Simulation summary

r2SCAN on HSE06 geometries run on HfO2 (Pca2_1, No. 29), Si_Hf–Si_Hf complex, charge -1, spin 1/2, about C1 symmetry, nucleus: O with 3 Hf at 2.07 to 2.12 Å, 2.85 Å from the atom with the most spin (remark: this charge is never the stable one; the electron may be partly the host's own; in a test radical the isotropic part was over 25% off the all-electron value) finished: a_iso(¹⁷O) = -50.2 MHz, A_dip(¹⁷O) (A∥ = A_iso + 2A_dip) = -7.02 MHz
DD-PBE0 on HSE06 geometries run on sapphire (Al2O3), Ir_Al, charge -2, spin 1, about C3 symmetry, nucleus: O with 4 Al at 1.84 to 2.00 Å, 4.87 Å from the atom with the most spin, mean of 3 alike (remark: this charge is never the stable one) finished: a_iso(¹⁷O) = -1.53 MHz, A_dip(¹⁷O) (A∥ = A_iso + 2A_dip) = -0.32 MHz, eQV_zz/h at the ¹⁷O nucleus = 3.10 MHz, atomic spin population (Voronoi partitioning) = 0.003 electrons
HSE06 run on monoclinic ZrO2 (P2_1/c, No. 14), Bi_Zr, charge 0, spin 1/2, about C1 symmetry, nucleus: O with 2 Zr at 2.07 to 2.09 Å and 1 Bi at 2.20 Å, 2.2 Å from the atom with the most spin (remark: this charge is never the stable one) finished: a_iso(¹⁷O) = -14.5 MHz, A_dip(¹⁷O) (A∥ = A_iso + 2A_dip) = -13.1 MHz, eQV_zz/h at the ¹⁷O nucleus = -2.37 MHz, asymmetry parameter η = 0.73, atomic spin population (Voronoi partitioning) = 0.077 electrons, l = 0 projected spin population in the atom's PAW sphere = 0.002 electrons